Simulation summary

Q: What does r2SCAN give for an O atom (bonded to 2 In and 2 Zn at 1.89 to 2.38 Å) in a-InGaZnO₄ (low density, 5.24 g/cc) (sample 3, generated by quenching, no defect introduced) (remark: such values missed their lab check; a learned potential made the glass)?
A: The ¹⁷O QCC (C_Q) is -2.21 MHz and the electric-field-gradient (EFG) asymmetry η is 0.86.